Simulation summary

Compound; Space group; Case; Method; Remark; Result
the gas-phase dissociation SiH3(tBu)⁺ → SiH3⁺ + tBu; -; -; ωB97M-V//ωB97X-D3(BJ); not checked against measurements; ΔE_diss(0 K) 2.39 eV
gas-phase reaction GaCl2(OtBu) → GaCl2(OH) + Me2C=CH2; -; -; transition-state theory on r2SCAN-D4//PBE0-D3(BJ); not checked against measurements; "log10(k∞/s⁻¹) at 200 °C -8.1; log10(k∞/s⁻¹) at 300 °C -4.1; log10(k∞/s⁻¹) at 400 °C -1.4"
OH-covered a-SiO2 with 4.1 OH nm⁻²; -; "reaction O-H* + O-Si(SiCl3)Cl2* → (O)2Si(SiCl3)Cl* + HCl (later ligand exchange; following O-H* + Si2Cl6 → O-Si(SiCl3)Cl2* + HCl; the grafted Si is bonded to one O of the surface; SiCl3 = trichlorosilyl), 1.45 nm² cell"; r2SCAN+rVV10; one patch of a glass that a learned potential made; ZPE correction to Ea -0.02 eV
Pd3TlH (palladium thallium hydride); Pm-3m, no. 221; r2SCAN structure; HSE; -; "G/A (ballistic) across (001) 0.155 ×10¹⁵ S/m²; G/A (ballistic) across (110) 0.159 ×10¹⁵ S/m²; G/A (ballistic) across (111) 0.163 ×10¹⁵ S/m²"
the reaction H2* → 2 H* on Co/Si-terminated CoSi(100); -; -; harmonic transition-state theory on optB88-vdW//rev-vdW-DF2; the same calculation in rev-vdW-DF2 missed its lab check on barriers; "lg(k_fwd/s⁻¹) at 200 °C 9.2; lg(k_fwd/s⁻¹) at 300 °C 9.9; lg(k_fwd/s⁻¹) at 400 °C 10.4; log10 of the reverse reaction rate per site in s⁻¹ at unit coverages and 300 °C 11.6; log10 of the reactive sticking coefficient at 300 °C -0.5"
gas-phase electron-impact dissociative ionization PbI4 + e⁻ → PbI3⁺ (rearranged) + I + 2e⁻; -; -; ωB97M-V//ωB97X-D3(BJ); not checked against measurements; thermochemical threshold at 0 K 9.27 eV
gas-phase reaction BiBr2 → BiBr + Br; -; -; a collision-limit estimate on ωB97M-V//PBE0-D3(BJ); "not checked against measurements; spin-orbit coupling is treated only roughly"; "upper-limit estimate of log10(k∞ / s⁻¹) at T = 200 °C -7.2; upper-limit estimate of log10(k∞ / s⁻¹) at T = 300 °C -3.3; upper-limit estimate of log10(k∞ / s⁻¹) at T = 400 °C -0.6"
bare monoclinic ZrO2(-111); -; ordered monolayer of the carboxylic acid C9H18O2 (R-COOH → RCOO* + H*, R = octyl, H* on a surface anion), 2.25 molecules per nm², 1 per cell; BEEF-vdW on rev-vdW-DF2 geometries; not checked against measurements; SAM formation energy per molecule vs the unfunctionalized surface and gas-phase precursor (negative if exothermic) -2.27 eV
TiN(100) (clean surface); -; "C atom (in C3H8N; bonded to 3 H and C) of the adsorbed product of the step Hf(NEtMe)4 → Hf(NEtMe)3* + NEtMe*, coverage 0.86 per nm²"; RPBE ΔSCF on r2SCAN+rVV10 geometries; "not checked against measurements; the product may have lower forms; the hole is probably overscreened in this small cell"; core-level C 1s binding-energy shift (relative to C bonded to 3 H and C in gaseous Hf(NEtMe)4, after adding the adsorbate-free surface's work function) -1.67 eV
bare a-Al2O3; -; reaction aniline → NHPh* + H* (by N-H scission), 1.11 nm² cell; r2SCAN+rVV10; one patch of a glass that a learned potential made; "H-O distance of the bond formed in the reaction, in the product geometry 0.96 Å; N-Al distance of the bond formed in the reaction, in the product geometry 1.83 Å"
amorphous InGaZnO4 (cooled at 3 K/ps); -; "O atom (bonded to 2 In and 1 Ga; to 2 In, 1 Ga and 1 Zn without the defect; 2.71 Å from the defect) at an O vacancy (charge 0; the missing O was bonded to 3 In and 1 Zn; nearest metals In at 1.4 Å, In at 2.0 Å, In at 2.7 Å, Zn at 2.7 Å and Ga at 3.1 Å)"; LAK on r2SCAN geometries; "such values missed their lab check; a learned potential made the glass; it may ionize in a larger cell"; ¹⁷O quadrupolar coupling constant C_Q 2.81 MHz
CH3CHCHC adsorbed on the Al-terminated RuAl(100) surface; -; -; r2SCAN+rVV10//rev-vdW-DF2; the same calculation in rev-vdW-DF2 missed its lab check; ΔE_form (ref. CH4(g) and H2(g)) 4.84 eV